Computed values

Formula, Symmetry, System, measured, Theory, Remark, CBM effective mass [m0]
InB5N6, Amm2, -, -, PBE+D3(BJ), doubtful, 1.14
rock-salt SrSe, Fm-3m, +3% biaxial strain in the (001) plane, -, WC, doubtful, 0.40
rhombohedral BePdF6, R-3, -, -, WC, doubtful, 3.46
anatase HfO2, -, 9 GPa, -, r²SCAN, -, 0.57
ScGe2SbS5, P3m1, -, -, rev-vdW-DF2, -, 0.74
orthorhombic YTaO4, Cmmm, -, -, SCAN, doubtful, 0.88
monoclinic Ge4SSeTe2, Pm, -, -, rev-vdW-DF2, -, 0.33
BaSrMg4Bi4, P-3m1, -, -, PBEsol, -, 0.03
Sc2Se2Te, -, "sheet, +1.2% biaxial strain in its plane", -, r²SCAN, -, 0.90
defect chalcopyrite HgGa2Se4, I-4, -1% biaxial strain in the (110) plane, -, PBEsol, -, 0.10
monoclinic Cd2Zn4S3Te3, Cm, +3% biaxial strain parallel to (001), -, PBE, -, 0.09
monoclinic HfZr2O6, C2, -, -, PBE, -, 0.64
rutile (TiO2), -, +2.4% biaxial strain parallel to (110), "unstrained TiO2 (anatase, I41/amd): electron mass 1 m_e (single crystal)", PW91, doubtful, 0.88
trigonal CsBiMo2O8, P-3m1, -, -, WC, -, 1.52
CdZnSe2, P-4m2, +3% biaxial strain in the (001) plane, -, AM05, -, 0.07
orthorhombic Ba2SrTi3O9, Cmmm, 5 GPa, -, GLLB-SC, -, 0.74